Simulation summary

Within HSE06, trigonal RaGaAs (space group P3m1) is found to have a formation energy from the elements of -0.70 eV per atom. trigonal Sr2TeBr2 (space group P-3m1) was studied in WC, where its calculated min. direct gap equals 3.033 eV. Within MACE-MPA-0 (machine-learned potential), monoclinic Sn2HgO2Cl2 (space group C2/m) is found to have a formation energy from the elements of -1.07 eV per atom. Neutral manganese on the platinum site (site 1 of 4) in tetragonal La2MnPt9 (space group P4/mmm) (24-atom cell) was studied in TM, where its density of electronic states g(E) within roughly 0.4 eV on either side of the Fermi level equals 0.585 states/eV per atom, its spin polarization near E_F equals 18.25 %, its total spin magnetic moment of the cell equals 13.53 μ_B and its largest single-site spin moment (m_max) equals 3.905 μ_B.